First-principles data

Substitutional Ru on the Ti site in rutile (titanium dioxide) (charge +3, spin 1/2, about Cs symmetry, nucleus: O with 1 Ru at 1.74 Å and 2 Ti at 2.19 to 2.20 Å, 1.74 Å from the atom with the most spin) was studied in DD-PBE0 on HSE06 geometries, where its isotropic hyperfine interaction with the oxygen-17 nucleus equals -0.28 MHz, its uniaxial hyperfine constant b of the oxygen-17 nucleus (A∥ = a + 2b) equals 0.23 MHz, its ¹⁷O quadrupole coupling constant equals -2.71 MHz and its integrated spin magnetization in the atom's Voronoi volume equals -0.009 electrons. Substitutional Mo on the Sn site in tetragonal rutile tin dioxide (charge 0, spin 1, about C2h symmetry, nucleus: O with 1 Mo at 2.01 Å and 2 Sn at 2.09 Å, 2.01 Å from the atom with the most spin, mean of 2 alike) was studied in PBEsol on HSE06 geometries (remark: not a gapped ground state in this method), where its isotropic hyperfine interaction with the oxygen-17 nucleus equals -0.64 MHz, its uniaxial hyperfine constant b of the oxygen-17 nucleus (A∥ = a + 2b) equals 1.45 MHz, its ¹⁷O quadrupole coupling constant equals 3.87 MHz and its integrated spin magnetization in the atom's Voronoi volume equals 0.012 electrons. Sc on Hf's site next to Ti on Hf's site in monoclinic HfO2 (P21/c) (charge 0, spin 1/2, about C1 symmetry, nucleus: O with 2 Hf at 2.04 to 2.05 Å and 1 Sc at 2.12 Å, 2.7 Å from the atom with the most spin) was studied in DD-PBE0 on HSE06 geometries (remark: a lower, rearranged state exists), where its isotropic hyperfine interaction with the oxygen-17 nucleus equals -7.26 MHz, its uniaxial hyperfine constant b of the oxygen-17 nucleus (A∥ = a + 2b) equals -9.64 MHz, its ¹⁷O quadrupole coupling constant equals 1.10 MHz and its integrated spin magnetization in the atom's Voronoi volume equals 0.055 electrons. Within r2SCAN on HSE06 geometries, the O–Al complex (O_C–Al_C) in cubic diamond (carbon) (charge -2, spin 1/2, about C1 symmetry, nucleus: O with 1 C at 1.29 Å and 1 Al at 1.64 Å, part of the defect, 1.88 Å from the atom with the most spin) (remark: in a test radical the isotropic part was over 25% off the all-electron value) is found to have an isotropic hyperfine interaction with the oxygen-17 nucleus of -218 MHz and a uniaxial hyperfine constant b of the oxygen-17 nucleus (A∥ = a + 2b) of -14.1 MHz. La on Zr's site next to W on Hf's site in HfZrO4 (Pc) (polar orthorhombic phase, Hf and Zr in alternate (001) planes, charge -3, spin 1, about C1 symmetry, nucleus: O with 1 Hf at 2.02 Å, 1 W at 2.10 Å and 1 La at 2.40 Å, 2.1 Å from the atom with the most spin) was studied in DD-PBE0 on HSE06 geometries, where its isotropic hyperfine interaction with the oxygen-17 nucleus equals -0.67 MHz, its uniaxial hyperfine constant b of the oxygen-17 nucleus (A∥ = a + 2b) equals 2.37 MHz and its integrated spin magnetization in the atom's Voronoi volume equals 0.086 electrons. Within r2SCAN on HSE06 geometries, the Hf–Ca complex (Hf_Y–Ca_Y) in C-type yttria (charge +1, spin 1/2, on the Y site with 6 O at a mean 2.28 Å and the Y site with 6 O at a mean 2.28 Å, about C1 symmetry, nucleus: O with 4 Y at 2.22 to 2.37 Å, 2.99 Å from the atom with the most spin) (remark: in a test radical the isotropic part was over 25% off the all-electron value) is found to have an isotropic hyperfine interaction with the oxygen-17 nucleus of -10.1 MHz and a uniaxial hyperfine constant b of the oxygen-17 nucleus (A∥ = a + 2b) of -10.7 MHz. The vacancy–N complex (v_O–N_O) in B1 magnesium oxide (charge 0, spin 1/2, about C2v symmetry, nucleus: O with 6 Mg at 2.09 to 2.13 Å, 2.09 Å from the atom with the most spin, mean of 4 alike) was studied in r2SCAN on HSE06 geometries (remark: in a test radical the isotropic part was over 25% off the all-electron value), where its isotropic hyperfine interaction with the oxygen-17 nucleus equals -17.1 MHz and its uniaxial hyperfine constant b of the oxygen-17 nucleus (A∥ = a + 2b) equals -3.36 MHz. N on O's site next to N on O's site in monoclinic ZrO2 (P21/c) (charge +2, spin 1, on the O site with 3 Zr at a mean 2.09 Å and the O site with 3 Zr at a mean 2.09 Å, about C1 symmetry, nucleus: O with 3 Zr at 2.04 to 2.14 Å, 3.29 Å from the atom with the most spin) was studied in PBEsol on HSE06 geometries (remark: the ground state is unsure), where its isotropic hyperfine interaction with the oxygen-17 nucleus equals -3.11 MHz, its uniaxial hyperfine constant b of the oxygen-17 nucleus (A∥ = a + 2b) equals -2.27 MHz, its ¹⁷O quadrupole coupling constant equals -0.46 MHz and its integrated spin magnetization in the atom's Voronoi volume equals 0.028 electrons. Within r2SCAN on HSE06 geometries, the N–Cl complex (N_O–Cl_O) in monoclinic gallium(III) oxide (charge +1, spin 1/2, on the O site with 3 Ga at a mean 1.91 Å and the O site with 3 Ga at a mean 1.87 Å, about C1 symmetry, nucleus: O with 3 Ga at 1.80 to 1.95 Å, 2.97 Å from the atom with the most spin) (remark: in a test radical the isotropic part was over 25% off the all-electron value) is found to have an isotropic hyperfine interaction with the oxygen-17 nucleus of -5.48 MHz and a uniaxial hyperfine constant b of the oxygen-17 nucleus (A∥ = a + 2b) of -4.20 MHz. Substitutional Bi on the Si site in orthorhombic Si2N2O (disilicon dinitride oxide) (#36) (charge 0, spin 1/2, about C1 symmetry, nucleus: O with 1 Si at 1.63 Å and 1 Bi at 2.10 Å, with the most spin) was studied in DD-PBE0 on HSE06 geometries, where its isotropic hyperfine interaction with the oxygen-17 nucleus equals -94.3 MHz, its uniaxial hyperfine constant b of the oxygen-17 nucleus (A∥ = a + 2b) equals -53.8 MHz and its integrated spin magnetization in the atom's Voronoi volume equals 0.298 electrons. Within PBEsol on HSE06 geometries, the Sn–Mg complex (Sn_Si–Mg_Si) in alpha-quartz silica (charge -1, spin 1/2, about C1 symmetry, nucleus: O with 2 Si at 1.61 to 1.63 Å, 4.64 Å from the atom with the most spin) (remark: HSE06, which gave the structure, may spread the hole too far) is found to have an isotropic hyperfine interaction with the oxygen-17 nucleus of -0.76 MHz, a uniaxial hyperfine constant b of the oxygen-17 nucleus (A∥ = a + 2b) of -5.78 MHz, a ¹⁷O quadrupole coupling constant of -4.87 MHz and an integrated spin magnetization in the atom's Voronoi volume of 0.033 electrons. Within DD-PBE0 on HSE06 geometries, substitutional Y on the La site in hexagonal lanthana (#164) (charge +1, spin 1/2, about C1 symmetry, nucleus: O with 1 Y at 2.26 Å and 3 La at 2.38 to 2.49 Å, 3.01 Å from the atom with the most spin) is found to have an isotropic hyperfine interaction with the oxygen-17 nucleus of -3.81 MHz, a uniaxial hyperfine constant b of the oxygen-17 nucleus (A∥ = a + 2b) of -6.04 MHz, a ¹⁷O quadrupole coupling constant of -1.05 MHz and an integrated spin magnetization in the atom's Voronoi volume of 0.033 electrons. The Mg–C complex (Mg_Al–C_Al) in α-aluminum oxide (#167) (charge +1, spin 1/2, about C1 symmetry, nucleus: O with 2 Al at 1.82 to 1.91 Å and 1 Mg at 1.96 Å, with the most spin) was studied in DD-PBE0 on HSE06 geometries, where its isotropic hyperfine interaction with the oxygen-17 nucleus equals -53.3 MHz, its uniaxial hyperfine constant b of the oxygen-17 nucleus (A∥ = a + 2b) equals -130 MHz, its ¹⁷O quadrupole coupling constant equals -14.8 MHz and its integrated spin magnetization in the atom's Voronoi volume equals 0.847 electrons. Within HSE06, the F–Li complex (F_i–Li_Zn) in monoclinic InGaZnO4 (IGZO) (#10) (Ga and Zn ordered in rows, charge -1, spin 1/2, about C1 symmetry, nucleus: O with 2 Ga at 1.82 to 2.14 Å and 1 Zn at 2.12 Å, with the most spin) is found to have an isotropic hyperfine interaction with the oxygen-17 nucleus of -41.9 MHz, a uniaxial hyperfine constant b of the oxygen-17 nucleus (A∥ = a + 2b) of -112 MHz, a ¹⁷O quadrupole coupling constant of -10.9 MHz, an EFG asymmetry (V_xx − V_yy)/V_zz of 0.41, an integrated spin magnetization in the atom's Voronoi volume of 0.702 electrons and a site-projected net spin of s character (PAW sphere) of 0.010 electrons. Within HSE06, the vacancy–La complex (v_O–La_Zr) in zircon-type ZrSiO4 (charge +2, spin 1/2, about C1 symmetry, nucleus: O with 1 Si at 1.65 Å and 2 Zr at 2.19 to 2.29 Å, 2.29 Å from the atom with the most spin) (remark: the defect's images may have set the spin's place) is found to have an isotropic hyperfine interaction with the oxygen-17 nucleus of -49.8 MHz, a uniaxial hyperfine constant b of the oxygen-17 nucleus (A∥ = a + 2b) of -51.5 MHz, a ¹⁷O quadrupole coupling constant of 3.78 MHz, an EFG asymmetry (V_xx − V_yy)/V_zz of 0.81, an integrated spin magnetization in the atom's Voronoi volume of 0.307 electrons and a site-projected net spin of s character (PAW sphere) of 0.008 electrons. The Zn–N complex (Zn_In–N_O) in bixbyite indium(III) oxide (#206) (charge +1, spin 1/2, on the In site with 6 O at a mean 2.19 Å, about C1 symmetry, nucleus: O with 1 N at 1.37 Å, 1 Zn at 2.15 Å and 1 In at 2.49 Å, 1.37 Å from the atom with the most spin) was studied in PBEsol on HSE06 geometries, where its isotropic hyperfine interaction with the oxygen-17 nucleus equals -15.4 MHz, its uniaxial hyperfine constant b of the oxygen-17 nucleus (A∥ = a + 2b) equals -43.2 MHz, its ¹⁷O quadrupole coupling constant equals -10.1 MHz and its integrated spin magnetization in the atom's Voronoi volume equals 0.252 electrons. The Li–Cu complex (Li_i–Cu_Zn) in zincite (zinc oxide) (charge +1, spin 1/2, about C1 symmetry, nucleus: O with 4 Zn at 1.96 to 1.98 Å, 4.87 Å from the atom with the most spin) was studied in PBEsol on HSE06 geometries, where its isotropic hyperfine interaction with the oxygen-17 nucleus equals -1.37 MHz, its uniaxial hyperfine constant b of the oxygen-17 nucleus (A∥ = a + 2b) equals -1.96 MHz, its ¹⁷O quadrupole coupling constant equals -0.53 MHz and its integrated spin magnetization in the atom's Voronoi volume equals 0.011 electrons. Within HSE06, the Mg–F complex (Mg_Ti–F_O) in tetragonal STO (charge 0, spin 1/2, on the O site with 4 Sr and 2 Ti at a mean 2.49 Å, about C1 symmetry, nucleus: O with 2 Ti at 1.92 to 2.07 Å and 2 Sr at 2.62 to 2.72 Å, 2.57 Å from the atom with the most spin) (remark: this charge is never the stable one; some of the distortion may be the host's own) is found to have an isotropic hyperfine interaction with the oxygen-17 nucleus of -19.3 MHz, a uniaxial hyperfine constant b of the oxygen-17 nucleus (A∥ = a + 2b) of -23.7 MHz, a ¹⁷O quadrupole coupling constant of -2.68 MHz, an EFG asymmetry (V_xx − V_yy)/V_zz of 0.58, an integrated spin magnetization in the atom's Voronoi volume of 0.142 electrons and a site-projected net spin of s character (PAW sphere) of 0.003 electrons. Substitutional Co on the Ge site in rutile germania (charge -2, spin 3/2, about D2h symmetry, nucleus: O with 2 Ge at 1.81 Å and 1 Co at 2.01 Å, 2.01 Å from the atom with the most spin, mean of 2 alike) was studied in HSE06, where its isotropic hyperfine interaction with the oxygen-17 nucleus equals -21.8 MHz, its uniaxial hyperfine constant b of the oxygen-17 nucleus (A∥ = a + 2b) equals -1.94 MHz, its ¹⁷O quadrupole coupling constant equals 6.79 MHz, its EFG asymmetry (V_xx − V_yy)/V_zz equals 0.73, its integrated spin magnetization in the atom's Voronoi volume equals 0.040 electrons and its site-projected net spin of s character (PAW sphere) equals 0.007 electrons.